Zr5CoPb3 (space group P63/mcm, no. 193) / r2SCAN / volume: 21.9 Å³/atom
Pb2PdO6 (space group Pnnm, no. 58) / r2SCAN shifted to the HSE06 gap / refractive index at 589 nm (along a): 2.67 / refractive index at 589 nm (along b): 2.89 / refractive index at 589 nm (along c): 2.96
Ca2Nb2O7 (space group Cmc21, no. 36) / r2SCAN / r2SCAN gap without the coupling: 3.45 eV; vs experimental value: Ca2Nb2O7 (phase not stated): band gap = 4.3 eV (powder)
CoAlIrO6 (space group P-31c, no. 163) / r2SCAN+U / volume: 10.0 Å³/atom
BaNi4As3 (space group P4/mmm, no. 123) / r2SCAN / interband ε2 (0.5 eV): 62 / interband ε2 (0.75 eV): 34 / interband ε2 (1 eV): 24 / interband ε2 (1.25 eV): 20 / interband ε2 (1.5 eV): 21 / interband ε2 (2 eV): 11
ZrTiAl (space group P63/mmc) / r2SCAN / absorption of a small sphere in water (400 to 700 nm): 13 μm²/μm³ / absorption of a small sphere in water (700 to 1350 nm): 4.7 μm²/μm³
Ba3NiAu (space group C2/m, no. 12) / r2SCAN+rVV10 / electrons per atom (filled shells, Ba 5p): 6.0 / band centre from the Fermi level (filled shells, Ba 5p): -14.28 eV / electrons per atom (filled shells, Ni 3d): 9.1 / band centre from the Fermi level (filled shells, Ni 3d): -1.71 eV / electrons per atom (filled shells, Au 5d): 9.8 / band centre from the Fermi level (filled shells, Au 5d): -4.62 eV
Cu2BS3 (space group Cmc21, no. 36) / r2SCAN / permittivity at 633 nm (ε1): 2.6 / permittivity at 633 nm (ε2): 0.71
Pd5Au2Al (space group I4/mmm, no. 139) / r2SCAN / elastic constant (C11): 202 GPa / elastic constant (C12): 156 GPa / elastic constant (C13): 165 GPa / elastic constant (C33): 202 GPa / elastic constant (C44): 77.5 GPa / elastic constant (C66): 52.4 GPa
Ni2O(SO4) (space group I41/amd, no. 141) / r2SCAN+U / mean spins with what they induce (Ni): 2 μB
C6H9Br2IN2 (space group P-1) / r2SCAN+rVV10 / elastic constant (C24): 2.6 GPa / elastic constant (C25): 1.4 GPa / elastic constant (C26): 3.7 GPa / elastic constant (C34): -1.7 GPa / elastic constant (C35): -2.6 GPa / elastic constant (C36): 0.3 GPa
Tl2ReCl6 (space group Fm-3m, no. 225) / r2SCAN+rVV10 / mean field temperature: 37 K / Curie Weiss temperature: -112 K / magnon bandwidth: 13 meV / fastest magnon speed: 9.5 km/s
Li3Al(BO3)2 (space group P-1, no. 2) / r2SCAN / gap slope with pressure: 87.8 meV/GPa / calculated gap slope with log volume: -5.14 eV / calculated least direct gap slope with log volume: -5.39 eV / hydrostatic bulk modulus: 58.5 GPa
C14H8CuF4N4O4 (space group P-1, no. 2) / r2SCAN+rVV10 / elastic constant (C11): 46.8 GPa / elastic constant (C12): 28.6 GPa / elastic constant (C13): 2.9 GPa / elastic constant (C22): 26.9 GPa / elastic constant (C23): 8.0 GPa / elastic constant (C33): 37.3 GPa
ZrTa3Nb4 (space group P4/mmm) / r2SCAN / mean Bader basin volume (Zr): 15.6 Å³ / mean Bader basin volume (Ta): 19.8 Å³ / mean Bader basin volume (Nb): 18.4 Å³
tetragonal YbC2 / r2SCAN / absorption of a small sphere in water (400 to 700 nm): 31 μm²/μm³ / absorption of a small sphere in water (700 to 1350 nm): 13 μm²/μm³